Crystal & Symmetry & Case & Theory & Remark & max. atomic spin moment m$_{s}$ [Bohr magnetons] \\
\hline
NbZn$_{15}$Se$_{16}$ & I$\bar{4}$3m & - & GGA-PBEsol & doubtful & 0.692 \\
Mg4Zn2CoNiF16 & P-1 & - & HSE06 & - & 2.783 \\
calcium iridate & Cmcm & (110)-oriented surface, d$_{slab}$ = 6.0 Å & GGA-PBEsol & doubtful & 0.000 \\
Ca$_{2}$RhF$_{8}$ & C2/m & (001)-oriented surface, d$_{slab}$ = 12.7 Å & HSE12s & - & 0.706 \\
YMo2W2Cu3O12 & C2/m & - & GGA-PBEsol & doubtful: differences from other cells or methods may come from unequal k-meshes, smearings or other settings & 0.264 \\
NiMn$_{2}$Te$_{4}$ & I4$_{1}$/amd & - & M06-SX & doubtful & 4.054 \\
RbCl & R3m & Se substituting for Cl (site 2 of 2), 1 in 14 & ωB97X & doubtful: differences from other cells or methods may come from unequal k-meshes, smearings or other settings & 0.529 \\
Cs3MoO3F3 & R3 & Cl substituting for O, 1 in 9 & r²SCAN+D3(BJ) & doubtful: differences from other cells or methods may come from unequal k-meshes, smearings or other settings & 0.491 \\